Compound  System  Method  Remark  Adsorption energy of the intact molecule, negative when bound [eV]
amorphous HfO$_2$ with no terminating surface groups  (cyclopentadienyl)tris(dimethylamido)hafnium adsorbed, 1.19 nm² supercell  HSE06-D3(BJ)//r2SCAN+rVV10  not checked against measurements; crowded by its periodic images; one patch of a glass that a learned potential made  -3.39
clean W(110)  (cyclopentadienyl)tris(dimethylamido)zirconium adsorbed on a full inhibitor layer of butanethiol (bound by BuSH → C4H9S* + ½ H2; 6.1 per nm²), 1.48 nm² supercell  r2SCAN+rVV10  not checked against measurements  -0.50
amorphous SiO$_2$ with 4.1 OH/nm²  tricarbonyl(trimethylenemethane)ruthenium adsorbed on a full inhibitor layer of phenol (bound by phenol + OH* → C6H5O* + H2O; 4.1 per nm²), less one molecule per cell,, 1.45 nm² supercell  rev-vdW-DF2//r2SCAN+rVV10  not checked against measurements; one patch of a glass that a learned potential made; the slab has a lower form  -0.55
clean Cu(110)  HfCl4 adsorbed on a full inhibitor layer of (dimethylamino)trimethylsilane (bound by SiMe3(NMe2) → SiC5H14N* + ½ H2; 1.9 per nm²), less one molecule per cell,, 1.08 nm² supercell  rev-vdW-DF2//r2SCAN+rVV10  not checked against measurements; the inhibitors move aside, over an unknown barrier  -1.84
amorphous Ta$_2$O$_5$ at an OH density of 4.7 nm⁻², with the O-Ru(C$_5$H$_5$)* product of RuCp2 + O-H* → O-Ru(C$_5$H$_5$)* + CpH  H2 adsorbed, 1.27 nm² supercell  r2SCAN+rVV10  not checked against measurements; a bond of the adsorbed molecule is much longer than in the gas; one patch of a glass that a learned potential made; the reference surface relaxed to a lower form; the slab has a lower form  -0.51
clean Mo(110)  MoO2Cl2 adsorbed on a full inhibitor layer of benzenethiol (bound by PhSH → C6H5S* + ½ H2; 2.0 per nm²), less one molecule per cell,, 1.54 nm² supercell  r2SCAN+rVV10  not checked against measurements  -4.79
bare Ru(0001)  tricarbonyl(trimethylenemethane)ruthenium adsorbed on a full inhibitor layer of CF3C2H4SH (bound by CF3C2H4SH → C3H4SF3* + ½ H2; 5.7 per nm²), 1.57 nm² cell  optB88-vdW//r2SCAN+rVV10  not checked against measurements  -0.39
TiN(100) (clean surface)  Mo(CO)6 adsorbed on a full inhibitor layer of butanoic acid (bound by nPrCOOH → C4H7O2* + ½ H2; 5.6 per nm²), 1.78 nm² supercell  optB88-vdW//r2SCAN+rVV10  not checked against measurements  -0.61
amorphous MoO3 with 4.1 OH per nm² (a model of molybdenum's native oxide)  MoO2Cl2 adsorbed on a full inhibitor layer of bis(dimethylamino)dimethylsilane (bound by SiMe2(NMe2)2 + H* → SiC4H12N* + C2H7N; 2.0 per nm²), 1.46 nm² cell  rev-vdW-DF2//r2SCAN+rVV10  not checked against measurements; one patch of a glass that a learned potential made  -0.61
a-Si$_3$N$_4$ surface bearing 4.3 NH$_2$ groups and 4.3 NH groups per nm²  tetrakis(dimethylamido)hafnium adsorbed on a full inhibitor layer of phenol (bound by phenol → C6H5O* + H*; 1.7 per nm²), 1.16 nm² supercell  rev-vdW-DF2//r2SCAN+rVV10  not checked against measurements; one patch of a glass that a learned potential made; the slab has a lower form  -0.99
clean TiSi$_2$(001) with the C54 structure  H2O adsorbed on a full inhibitor layer of butanethiol (bound by BuSH → C4H9S* + H*; 5.1 per nm²), 1.57 nm² supercell  r2SCAN+rVV10  this method missed its lab check on layers' densities and losses; the slab has a lower form  -0.24
bare cubic TaN(100), distorted  MoO2Cl2 adsorbed on a full inhibitor layer of aniline (bound by aniline → C6H6N* + ½ H2; 3.9 per nm²), 1.54 nm² cell  rev-vdW-DF2//r2SCAN+rVV10  not checked against measurements; its electronic state is in doubt; the adsorbed precursor is ionized, so this holds only at about one per cell; the ideal slab's distortion is peculiar to this cell  -1.13